| formula | symmetry | system | method | remark | hole mass (harmonic mean over directions) [m_e] |
|---|---|---|---|---|---|
| Zr2ScKO6 | P4/mmm | - | DFT-PBE | doubtful | 1.280 |
| AlCoO3 | R-3 | at p = 9 GPa | MS2 | doubtful | 3.740 |